DFT results

Within RPA@r2SCAN, Mo1 Ru2 Si1 (P4/mmm, #123) is found to have a ΔEf of -0.33 eV atom⁻¹.

Au2Al2SeS3 (C2) was studied in GGA-PBEsol, where its ΔEf equals -0.58 eV atom⁻¹.

Within MS1, Sc2HfZrN2O4 (C2) (remark: doubtful: it includes the strain energy of another functional's geometry) is found to have a ΔEf of -2.81 eV atom⁻¹.

Within HSE, Ag1 La2 Ni1 (P4/mmm, #123) (remark: doubtful: it includes the strain energy of another functional's geometry) is found to have a ΔEf of -0.23 eV atom⁻¹.

Al4 Cu1 Ir1 (I422, #97) was studied in LDA (remark: doubtful: it includes the strain energy of another functional's geometry), where its ΔEf equals -0.44 eV atom⁻¹.

N1 Si1 Zr2 (R-3m, #166) was studied in PET-OMAD-S (machine-learned potential), where its ΔEf equals -1.27 eV atom⁻¹.

Within r2SCAN+D3(BJ), BiSb3Se6 (Cm) is found to have a ΔEf of -0.31 eV atom⁻¹.

Ag1 N2 P1 (I-42d, #122) was studied in PET-OMat-S (machine-learned potential), where its ΔEf equals -0.08 eV atom⁻¹.